Simulation summary

Compound; Case; Theory; Remark; qB(reacting Cu, TS) from Bader charge analysis [e]; qB(reacting S, TS) from Bader charge analysis [e]; qB(reacting Ti, TS) from Bader charge analysis [e]; qB(reacting I, TS) from Bader charge analysis [e]
bare Cu(111) surface; "reaction [C4H9S]* + TiI4 → I* + [C4H9S]TiI3 at a full inhibitor layer of butanethiol (bound by BuSH → C4H9S* + ½ H2; 6.1 per nm²), surface cell area 1.48 nm²"; r2SCAN+rVV10; "an inhibitor lifts off the surface, over an unknown barrier; includes a rearrangement of the surface"; 0.13; -0.48; 1.72; -0.70